{"compound": "Hf1 O6 Sr2 Zr1", "space_group": "P4/mmm", "method": "DFT (PBE)", "lowest optical phonon at the zone centre (negative if imaginary) [cm⁻¹]": -155.0, "mean electronic relative permittivity": 4.474, "long-wavelength refractive index (mean over directions)": 2.115, "birefringence (extraordinary less ordinary index)": 0.001}
{"compound": "Mg3CdCo2Te6", "space_group": "Pm", "method": "DFT (PBE)", "mean distance from the Co site to its 4 nearest neighbours [Å]": 2.648}
{"compound": "Mo2 Re1 S8 Ti1", "space_group": "P-6m2", "method": "DFT (r2SCAN)", "density of states within about 0.4 eV of the Fermi level [states/eV per atom]": 0.277}
{"compound": "Cs3Sr", "space_group": "Pm-3m", "method": "MACE-MPA-0 (machine-learned potential)", "lowest optical phonon at the zone centre (negative if imaginary) [cm⁻¹]": 33.25}
{"compound": "Nb1 O6 Sr2 Ti1", "space_group": "P4/mmm", "system": "(110)-plane biaxial strain: -1.6%", "method": "DFT (PBEsol)", "density of states within about 0.2 eV of the Fermi level [states/eV per atom]": 0.202, "energy relative to the unstrained cell [meV/atom]": 8.758, "mean in-plane stress, positive in tension [GPa]": -7.013}
{"compound": "LaFe2", "space_group": "Fd-3m", "system": "no spin", "method": "DFT (r2SCAN)", "remark": "doubtful: it includes the strain energy of another functional's geometry", "energy relative to the ferromagnetic start [meV per Fe atom]": 729.7}
{"compound": "Se1 Te1 W1", "space_group": "P-6m2", "system": "(0001)-plane biaxial strain: -0.75%", "method": "PBE+D3(BJ)", "lowest optical phonon at the zone centre (negative if imaginary) [cm⁻¹]": 27.73}
{"compound": "Fe1 La2 O6 Sc1", "space_group": "P4/mmm", "system": "at p = 5 GPa", "method": "DFT (PBEsol)", "remark": "doubtful", "net moment [μB/atom]": 0.21}
{"compound": "Co1 Nb1 Ni1 Ru1", "space_group": "Pmmm", "method": "DFT (PBEsol)", "volume [Å³/atom]": 12.6}
{"compound": "N2 Nb1 Ti1", "space_group": "P4/mmm", "method": "SevenNet-l3i5 (machine-learned potential)", "energy of formation [eV/atom]": -1.34}
{"compound": "Co6 Ta1 W1", "space_group": "P4/mmm", "system": "-3.6% strain applied along the [110] axis", "method": "EAM (force field)", "volume [Å³/atom]": 12.2}
{"compound": "Mn1 Ni1", "space_group": "P4/mmm", "system": "+1.5% uniaxial deformation along [001], cell otherwise fixed", "method": "DFT (PBE)", "net moment [μB/atom]": 0.00}